According to HSE06@PBE, trigonal gallium aluminum indium nitride Ga3AlIn2N6 [P31m] (uniaxially strained by +3% along [1-100], zero transverse strain) has a calculated min. direct gap of 2.175 eV. According to DFT (PBE), a 2D slab of Pb2Sn2I7Br (isotropic in-plane strain of +1%) has an E_strained − E_unstrained of 0.600 meV per atom and an average in-plane stress (tensile positive) of 0.183 N/m.